First-principles data

crystal  space group  system  method  remark  result
hexagonal SiC (silicon carbide)  P63mc, hexagonal  Si primary knock-on atom (PKA), single 24.8 eV recoil event, 4H structure, one of the nonequivalent lattice sites, 4-fold coordinated by C, 192-atom simulation cell, T = 0 K, initial velocity along [0 1 -1 0.21] at 68° to a nearest-neighbor direction, aimed 1.7 Å wide of the Si atom 2.6 Å ahead  RPBE on r²SCAN geometries  not checked against measurements  maximum potential energy along the trajectory relative to the perfect crystal 20.69 eV
SiO2 on Si3N4 (model 2)  -  O atom (bonded to 2 Si at 1.67 to 1.68 Å with an angle of 114°; 2.5 Å from the defect's centre; 2.0 Å into the amorphous Si3N4 from the interface) at a Si dangling bond (backed by three N) (charge -1; 2.5 Å into the amorphous Si3N4 from the interface) in a stack  HSE06 ΔSCF  atoms' shifts narrowly missed their lab check; one small model of the interface; includes this model's interface dipole  O 1s binding energy shift relative to the average inside the defect-free amorphous SiO2 -2.01 eV
Ga2O3 with an amorphous structure  -  Ga atom (with a share of the trapped electrons; neighbours O at 1.87, 1.90 and 1.93 Å; nearest metal Ga at 2.46 Å; 1.66 Å from the defect) at an O vacancy (charge 0; the missing O was bonded to 3 Ga; nearest metals Ga at 1.7 Å, Ga at 1.9 Å, Ga at 3.1 Å, Ga at 3.2 Å and Ga at 3.7 Å)  r2SCAN  a learned potential made the glass; includes a lasting rearrangement of the glass  change in s-orbital occupation in the atomic sphere relative to the same atom in the defect-free structure 0.10
one chromium atom on an unsupported hexagonal BN monolayer with a 21.8° tilt boundary of five- and seven-membered rings, with N-N bonds  -  -  rev-vdW-DF2 on r²SCAN+rVV10 geometries  not checked against measurements; a trap on the path costs more to leave; from below, a trap on the path costs more to leave  Ea for penetration of the sheet from above, from the landing site 1.07 eV; out-of-plane diffusion barrier across the sheet from the bottom side, from the landing site 1.05 eV
the reaction CH3CH(CH3)NCHCNC(CH2)CH2* → CH3CH(CH2)NCHCNC(CH2)CH2* + H* on Ni(111)  -  -  r²SCAN+rVV10//rev-vdW-DF2  not checked against measurements; its magnetic state may differ from rev-vdW-DF2's  ΔE of reaction with adsorbates at infinite separation 0.02 eV
TiN (100), bare  -  reaction ZnEt2 → C4H9Zn* + H* (by C-H scission, with the H going to the surface's N; ZnEt2 = diethylzinc), 1.16 nm² slab cell, gas phase at 10 Pa  transition-state theory on rev-vdW-DF2//r²SCAN+rVV10  this method missed its lab check on sticking probabilities; with estimated vibrations  log10 of the surface reaction rate constant relative to the adsorbed state, k in s⁻¹, T = 250 °C 0.9
solid C16H41N3Si3 (SMILES CC(C)N=C(N(C(C)C)[Si](C)(C)C)N([Si](C)(C)C)[Si](C)(C)C)  -  crystal of discrete molecules packed in P-1, 2 f.u. in the primitive cell  rev-vdW-DF2  -  Si-N bond length (avg.) 1.782 Å; Si-C bond length (avg.) 1.883 Å; minimum intermolecular H–H distance 2.20 Å; shortest intermolecular C···H distance 2.90 Å; minimum intermolecular C–C distance 3.69 Å
molybdenite (molybdenum disulfide)  P63/mmc, hexagonal  platinum interstitial defect (Pt_i)  DD-RSH-CAM  -  closest platinum–sulfur distance, charge state 0 2.18 Å
thermal Rh ALD (CpRh(COD) + H2O) on Rh(111)  -  doses: 10 Pa for 2 s then 100 Pa for 10 s, with 5 s purges, cod: 1,5-cyclooctadiene  a mean-field microkinetic model on rev-vdW-DF2 (worse than guessing on published processes)  this model missed its lab check; the model has no sink for the precursor's carbon, so any that stays limits growth; no growth of Rh, with solid C favoured; that may be false, as this functional puts deposition too far uphill  net growth per cycle (GPC) of Rh at 100 °C 0.00 atoms/nm²; net growth per cycle (GPC) of Rh at 200 °C 0.00 atoms/nm²; net growth per cycle (GPC) of Rh at 300 °C 0.00 atoms/nm²
Al3Zr  I4/mmm  Cl on Al's site, the 4c Al site, D023 structure  PBEsol  not checked against measurements  formation energy relative to the most stable Cl site in the extreme Al-rich limit, where a native defect has zero formation energy 2.28 eV; formation energy relative to the most stable Cl site in the extreme Zr-rich limit, where a native defect has zero formation energy 0.22 eV; E_f − E_f,min for Cl sites at mid-range chemical potentials 0.55 eV
reaction Ru(C2H5)Cp(CO)2* → Ru(C2H5)(CO)2* + (Cp)* on Ru(10-15)  -  -  rev-vdW-DF2  this method missed its lab check; an earlier saddle may be higher; only an estimate, as no saddle converged  energy barrier for the surface reaction from the adsorbed initial state 0.68 eV; Ea,app (from the gas-phase reactant) -2.80 eV
the aqueous conversion of [VO2(C6H5O2)(OH)]⁻ (tetrahedral, singlet, ligand bound by 1 phenolic O, protonated at phenolic O) to [VO(C6H4O2)(OH)2(H2O)]⁻ (octahedral, singlet, ligand bound by 2 phenolic O)  -  balanced by liquid water; ligand, in any protonation state: catecholate  PBE0-D3(BJ)/SMD//B3LYP-D4 with no outer waters  not checked against measurements  ΔG°(25 °C) 21.5 kJ mol⁻¹
orthorhombic PtSi (platinum silicide)  Pnma, orthorhombic  unsupported 0.6-nm-thick nanosheet with (001) faces, made, 8-atomic-layer slab, both surfaces Si-terminated, unrelaxed spacing of 0.66 Å to the subsurface Pt layer, T = 300 K, transport along [010]  PBEsol on rescaled r²SCAN geometries  not checked against measurements  ballistic conductance per unit width for a Fermi level shift of -0.2 eV 7.45 G₀/nm; ballistic conductance per unit width for a Fermi level shift of -0.1 eV 6.97 G₀/nm; ballistic conductance per unit width for a Fermi level shift of +0.1 eV 6.74 G₀/nm; ballistic conductance per unit width for a Fermi level shift of +0.2 eV 6.39 G₀/nm
amorphous In-Ga-Zn oxide (In:Ga:Zn = 1:1:4)  -  O atom (bonded to 1 In and 3 Zn; 3.47 Å from the defect) at an O vacancy holding one H (charge -1; as H on metal; the missing O was bonded to 1 In and 3 Zn; nearest metals Ga at 1.5 Å, In at 1.8 Å, Zn at 2.5 Å, Zn at 2.6 Å and Zn at 3.3 Å)  HSE06 on r²SCAN geometries  such values missed their lab check; a learned potential made the glass; metals trap two of the electrons, and in HSE06 such forms are almost never as stable as charge +1  nuclear quadrupole coupling constant C_Q of ¹⁷O -1.95 MHz
thermal ALD of RhAl on Al/Rh-terminated RhAl(110) from RhCl3, then AlCl3, then H2  -  doses: 10 Pa for 2 s then 100 Pa for 10 s then 100 Pa for 10 s, with 5 s purges  a mean-field microkinetic model on RPBE//rev-vdW-DF2 (worse than guessing on published processes)  this model missed its lab check; growth from the precursor alone may be false; saturation is unsure, as dense layers rebuild the surface; self-limited growth, off the film's composition; not yet steady  net growth per cycle (GPC) of Al at 100 °C 0.00 atoms/nm²; net growth per cycle (GPC) of Rh at 100 °C 0.72 atoms/nm²
TiGeSb  P4/nmm  r2SCAN structure  r2SCAN  -  Sharvin conductance per unit area through the (001) plane 0.250 ×10¹⁵ S/m²; Sharvin conductance per unit area through the (100) plane 0.563 ×10¹⁵ S/m²; Sharvin conductance per unit area through the (110) plane 0.482 ×10¹⁵ S/m²; Sharvin conductance per unit area through the (101) plane 0.519 ×10¹⁵ S/m²; Sharvin conductance per unit area through the (111) plane 0.472 ×10¹⁵ S/m²